Crystal  Space group  Method  Remark  Enthalpy of mixing ΔH_mix from the F-43m end members GaP and InP [meV/atom]
CuAu-ordered InGaP2  P-4m2  GFN1-xTB (tight binding)  -  -126.9
GaIn3P4  P-43m  DFT-LDA  doubtful: it includes the strain energy of another functional's geometry  16.03
luzonite-type InGa3P4  P-43m  PW91  doubtful: it includes the strain energy of another functional's geometry  21.62